First-principles data

formula	space group	case	method	result	lab value
CsRbO2	C2	C2 order with 62% unlike pairs	SevenNet-l3i5 (machine-learned potential)	polycrystalline transverse sound velocity 1.573 km/s; θ$_D$ from the mean sound velocity 179.4 K	-
Sc2Rh6B	Fm-3m	-	PET-MAD-S 1.6 (machine-learned potential)	cell volume per atom 14 Å^3/atom	-
BaNiTe$_2$O$_8$	R$\bar{3}$	-	PBEsol+SOC	max. atomic spin moment m$_s$ 1.524 Bohr magnetons; magnitude of the largest atomic orbital magnetic moment 0.142 Bohr magnetons	-
Fe$_3$RhPt$_2$ intermetallic	P3m1	using the Ru$_3$RhPt$_2$ cell parameters	DFT (r2SCAN)	magnetic moment 1.7 μ_B/atom	-
ordered Cs$_{0.5}$Rb$_{0.5}$AuS$_{0.5}$Se$_{0.5}$	Amm2	-	hybrid DFT (HSE06)	calculated band gap 2.3 eV	-
K2ZrTiO6	Cm	+0.8% uniaxial strain along [100]	r²SCAN+rVV10	cell volume per atom 13 Å^3/atom	-
ordered In$_{0.5}$Ga$_{0.5}$P	Cmmm	-	DFT-PBEsol	DOS near E$_F$ (about ±0.2 eV) 0.376 states/eV per atom	-
Ga2PAs	Cm	+3% biaxial strain in the (010) plane, other dimensions held	DFT-PBEsol	calculated band gap 0.5 eV	unstrained GaP0.5As0.5 (alloy, F-43m): band gap 2.05 eV